| Compound | Case | Functional | Remark | Result |
|---|---|---|---|---|
| Ni at the Σ3 (112)[1-10] symmetric tilt grain boundary in bcc Mo | one solute atom per 0.73 nm² | r2SCAN meta-GGA | only its sign was checked against measurements | ΔW_sep per solute atom (Rice-Wang), solute at the most stable site of either fracture surface, negative for embrittlement -0.62 eV; change in ideal work of separation per area, solute in its most stable free-surface site on either side -0.14 J m-2 |
| thorium impurity at the CSL Σ5 (310)[001] symmetric tilt boundary in fcc iridium | solute coverage of one atom per 0.94 nm² | r2SCAN meta-GGA | only its sign was checked against measurements | ΔW_sep per solute atom (Rice-Wang), as-cleaved solute site, negative for embrittlement -1.16 eV; change in the Griffith work of interfacial separation due to the solute (solute left at the site where cleavage finds it) -0.20 J m-2 |
| O at the Σ11 (113)[1-10] symmetric tilt grain boundary of fcc Al | solute coverage of one atom per 0.93 nm² | GGA-PBEsol | only its sign in r2SCAN was checked against measurements | ΔW_sep per solute atom (Rice-Wang), as-cleaved solute site, negative for embrittlement -0.39 eV |
| C interstitial at the Σ9 (221)/[1-10] symmetric tilt GB in CsCl-type RuAl | solute coverage of one atom per 0.80 nm² | GGA-PBEsol | not checked against measurements | ΔW_sep per solute atom (Rice-Wang), as-cleaved solute site, negative for embrittlement -0.61 eV |
| W segregated to the coincidence interface between Mo(110) and Ru(0001) | one solute per 1.05 nm² of interface, lattice-matched at 15:16 surface cells with a 24.7° twist, mismatch strain of 3% and 0.9% taken up by Ru | GGA-PBEsol | the same calculation in r2SCAN missed its lab check; an idealized interface, with no sites tried inside the Ru | change in ideal work of separation per segregant atom, Rice-Wang thermodynamic model, segregant on the Mo fracture surface (negative if embrittling) 0.00 eV |
| Cl_Cu at the metastable Σ5 (310)[001] STGB in θ-CuAl2 | solute coverage of one atom per 0.91 nm² | r2SCAN meta-GGA | not checked against measurements; a lower structure may exist | ΔW_sep per solute atom (Rice-Wang), solute at the most stable site of either fracture surface, negative for embrittlement -2.19 eV; change in ideal work of separation per area, solute in its most stable free-surface site on either side -0.39 J m-2; E(solute at its most stable site on either fracture surface) − E(solute substituted in bulk CuAl2) -4.01 eV |
| Ti substituting for Al at the Σ3 (111)[1-10] symmetric tilt grain boundary in CsCl-type RhAl | one solute atom per 0.61 nm² | r2SCAN meta-GGA | not checked against measurements; the fracture surfaces are metastable | ΔW_sep per solute atom (Rice-Wang), solute at the most stable site of either fracture surface, negative for embrittlement -0.53 eV; change in ideal work of separation per area, solute in its most stable free-surface site on either side -0.14 J m-2; E(solute at its most stable site on either fracture surface) − E(solute substituted in bulk RhAl) -0.71 eV |
| silicon impurity at the CSL Σ5 (210)[001] symmetric tilt boundary in fcc rhodium | solute coverage of one atom per 0.81 nm² | GGA-PBEsol | only its sign in r2SCAN was checked against measurements | ΔW_sep per solute atom (Rice-Wang), as-cleaved solute site, negative for embrittlement 0.34 eV |
| O at the Rh(111)/TaN(0001) coincidence interface with N-terminated WC-type TaN | area per solute 1.00 nm², supercell with 16:13 surface cells, rotation angle 13.9°, in-plane strains in TaN of 1.5% and 1.5% | r2SCAN meta-GGA | this method missed its lab check; an idealized interface, with no sites tried inside the TaN; the fracture surfaces are metastable; the host has moments that may be an artifact | Δ(2γ_int) per solute atom in the Rice-Wang model, solute on the TaN fracture surface (negative = embrittling) -3.34 eV; change in work of separation per unit area, solute on the TaN fracture surface -0.53 J m-2 |
| B at the coincidence interface of Ru(0001) with N-terminated TiN(111) | one solute atom per 1.01 nm², matched at 16:13 surface cells, rotated by 13.9°, TiN strained by 0.3% and 0.3% | GGA-PBEsol | the same calculation in r2SCAN missed its lab check; an idealized interface, with no sites tried inside the TiN | change in ideal work of separation per segregant atom, Rice-Wang thermodynamic model, segregant on the Ru fracture surface (negative if embrittling) 0.04 eV |
| B at the Σ9 (114)[1-10] symmetric tilt grain boundary in bcc W | one solute atom per 0.85 nm² | r2SCAN meta-GGA | only its sign was checked against measurements | ΔW_sep per solute atom (Rice-Wang), as-cleaved solute site, negative for embrittlement 0.51 eV; change in the Griffith work of interfacial separation due to the solute (solute left at the site where cleavage finds it) 0.10 J m-2 |
| hcp-Ru STGB (11-23)[1-100] with P solute | solute coverage of one atom per 0.83 nm² | GGA-PBEsol | only its sign in r2SCAN was checked against measurements | ΔW_sep per solute atom (Rice-Wang), as-cleaved solute site, negative for embrittlement -1.52 eV |
| interstitial F at the Σ5 (210)[001] symmetric tilt grain boundary in CsCl-type NiAl | one solute atom per 0.73 nm² | RPBE | not checked against measurements | ΔW_sep per solute atom (Rice-Wang), as-cleaved solute site, negative for embrittlement -2.65 eV |
| interstitial O at the coincidence interface of tetragonal MoSi2(110) with Ru(0001) | one solute atom per 1.24 nm², matched at 7:19 surface cells, rotated by 4.2°, Ru strained by 1.6% and 1.3% | GGA-PBEsol | the same calculation in r2SCAN missed its lab check; an idealized interface, with no sites tried inside the Ru; the conductor would break within itself first | change in ideal work of separation per segregant atom, Rice-Wang thermodynamic model, segregant on the Ru fracture surface (negative if embrittling) -2.78 eV |
| Si in place of an interfacial Ni atom in the NiAl(110)/Ru(0001) coincidence cell | one solute per 0.93 nm² of interface, lattice-matched at 8:15 surface cells with a 30° twist, mismatch strain of -0.2% and -2.2% taken up by Ru | r2SCAN meta-GGA | this method missed its lab check; an idealized interface, with no sites tried inside the Ru; the conductor would break within itself first | change in ideal work of separation per segregant atom, Rice-Wang thermodynamic model, segregant on the Ru fracture surface (negative if embrittling) 0.07 eV; change in work of separation per area for cleavage that leaves the solute on ruthenium 0.01 J m-2 |
| hydrogen interstitial impurity at the (110) twin interface in MnP-type NiSi | solute coverage of one atom per 0.68 nm² | RPBE | not checked against measurements; the fracture surfaces are metastable | ΔW_sep per solute atom (Rice-Wang), solute at the most stable site of either fracture surface, negative for embrittlement -1.26 eV |
| Ti at the coincidence interface between Al(111) and Ti-terminated TiN(111) | area per solute 0.90 nm², supercell with 13:12 surface cells, rotation angle 16.1°, in-plane strains in TiN of -1.7% and -1.7% | RPBE | the same calculation in r2SCAN missed its lab check; an idealized interface, with no sites tried inside the TiN; may depend on the cell's size; the fracture surfaces are metastable; the conductor would break within itself first | change in ideal work of separation per segregant atom, Rice-Wang thermodynamic model, segregant on the Al fracture surface (negative if embrittling) 0.23 eV |
| S substituting for Ni at the coincidence interface of NiAl(110) with O-terminated α-quartz SiO2(0001) | one solute atom per 1.74 nm², matched at 15:8 surface cells, rotated by 30°, SiO2 strained by 2.9% and 0.8% | r2SCAN meta-GGA | this method missed its lab check; an idealized interface, with no sites tried inside the SiO2; the partner has distorted; a lower, rearranged form isn't counted; the conductor would break within itself first; the fracture surfaces are metastable; the bare oxygen-rich face may have a lower form | Δ(2γ_int) per solute atom in the Rice-Wang model, solute on the NiAl fracture surface (negative = embrittling) -0.77 eV; change in work of separation per unit area, solute on the NiAl fracture surface -0.07 J m-2 |
| O_i at the CoSi2(111)/3C-SiC(111) CSL interface (both surfaces Si-terminated) | area per solute 1.10 nm², supercell with 9:13 surface cells, rotation angle 13.9°, in-plane strains in SiC of 1.5% and 1.5% | GGA-PBEsol | the same calculation in r2SCAN missed its lab check; an idealized interface, with no sites tried inside the SiC | Δ(2γ_int) per solute atom in the Rice-Wang model, solute on the CoSi2 fracture surface (negative = embrittling) 0.07 eV |
| Zr segregant at the Ti-terminated Cu(111)/TiN(111) coincidence interface | area per solute 0.66 nm², supercell with 4:3 surface cells, rotation angle 30°, in-plane strains in TiN of -2.4% and -2.4% | r2SCAN meta-GGA | this method missed its lab check; an idealized interface, with no sites tried inside the TiN; the conductor would break within itself first | Δ(2γ_int) per solute atom in the Rice-Wang model, solute on the TiN fracture surface (negative = embrittling) 0.32 eV; change in work of separation per unit area, solute on the TiN fracture surface 0.08 J m-2 |
| Cu substituting for Co at the coincidence interface of Si-terminated CoSi2(111) with Ta-terminated WC-type TaN(0001) | area per solute 0.86 nm², supercell with 7:12 surface cells, rotation angle 10.9°, in-plane strains in TaN of -2.2% and -2.2% | GGA-PBEsol | the same calculation in r2SCAN missed its lab check; an idealized interface, with no sites tried inside the TaN; the conductor would break within itself first | Δ(2γ_int) per solute atom in the Rice-Wang model, solute on the TaN fracture surface (negative = embrittling) 0.53 eV |
| Sc segregated at the Σ9 (221)[1-10] symmetric tilt grain boundary in fcc Cu | solute coverage of one atom per 0.77 nm² | RPBE | only its sign in r2SCAN was checked against measurements | ΔW_sep per solute atom (Rice-Wang), solute at the most stable site of either fracture surface, negative for embrittlement 0.16 eV |
| B interstitial at the coincidence-site-lattice interface between tetragonal MoSi2(110) and Ti-terminated TiN(111) | area per solute 0.71 nm², supercell with 4:9 surface cells, rotation angle 0.1°, in-plane strains in TiN of 0.9% and 0.6% | r2SCAN meta-GGA | this method missed its lab check; an idealized interface, with no sites tried inside the TiN; the conductor would break within itself first | Δ(2γ_int) per solute atom in the Rice-Wang model, solute on the MoSi2 fracture surface (negative = embrittling) 0.01 eV; change in work of separation per unit area, solute on the MoSi2 fracture surface 0.00 J m-2 |
| Ta segregated to the coincidence interface between Cu(111) and Ru(0001) | one solute per 0.72 nm² of interface, lattice-matched at 13:12 surface cells with a 16.1° twist, mismatch strain of -2.7% and -2.7% taken up by Ru | GGA-PBEsol | the same calculation in r2SCAN missed its lab check; an idealized interface, with no sites tried inside the Ru; the conductor would break within itself first | change in ideal work of separation per segregant atom, Rice-Wang thermodynamic model, segregant on the Cu fracture surface (negative if embrittling) 0.92 eV |